Simulation summary

Compound	Space group	Theory	net magnetization [μ_B/atom]
Fe2CoMn3Ni2	R3m	r²SCAN	2.50
ordered Fe3Ga0.5Al0.5	P4/mmm	r²SCAN	1.81